Mo [Im3̄m, cubic], Ca impurity by PBEsol on r²SCAN geometries (remark: the same calculation in r2SCAN missed its lab check on differences between solutes) → equilibrium activation energy of diffusion by vacancies, from its most stable site 3.99 eV